Simulation summary

[HSE06 + spin-orbit coupling] orthorhombic SnCa₃F₂ in Cmcm, holes in the valence band: thermoelectric power at 300 K and a carrier density of 1e+18 cm⁻³ = 582 μV/K, thermoelectric power at 300 K and a carrier density of 1e+19 cm⁻³ = 385 μV/K, thermoelectric power at 300 K and a carrier density of 1e+20 cm⁻³ = 201 μV/K, thermoelectric power at 300 K and a carrier density of 1e+21 cm⁻³ = 53 μV/K
[r2SCAN + spin-orbit coupling] CuGa2AsSe2 in I-4m2, holes (remark: The undoped crystal's own electrons and holes change the coefficient by 10 μV/K or more up to 10¹⁸ per cm³ at 300 K, up to 10¹⁹ at 600 K and up to 10²⁰ at 900 K, and the second set's often at heavier doping and lower temperature too. Those values, of which some even have their sign reversed, hang on the gap, and on giving electrons and holes the same relaxation time. r2SCAN usually makes a gap too narrow. HSE06 gives these bands a gap of 0.82 eV): thermoelectric power at 300 K and a carrier density of 1e+18 cm⁻³ = 400 μV/K, thermoelectric power at 300 K and a carrier density of 1e+19 cm⁻³ = 311 μV/K, thermoelectric power at 300 K and a carrier density of 1e+20 cm⁻³ = 152 μV/K, thermoelectric power at 300 K and a carrier density of 1e+21 cm⁻³ = 58 μV/K
[r2SCAN + spin-orbit coupling] triclinic K₂ZnN₄H₈ in P1̄, conduction-band electrons: thermoelectric power at 300 K and a carrier density of 1e+18 cm⁻³ = -390 μV/K, thermoelectric power at 300 K and a carrier density of 1e+19 cm⁻³ = -200 μV/K, thermoelectric power at 300 K and a carrier density of 1e+20 cm⁻³ = -62 μV/K
[r2SCAN + spin-orbit coupling] HgAl2Te4 in I-4, holes: thermoelectric power at 300 K and a carrier density of 1e+18 cm⁻³ = 403 μV/K, thermoelectric power at 300 K and a carrier density of 1e+19 cm⁻³ = 230 μV/K, thermoelectric power at 300 K and a carrier density of 1e+20 cm⁻³ = 128 μV/K, thermoelectric power at 300 K and a carrier density of 1e+21 cm⁻³ = 51 μV/K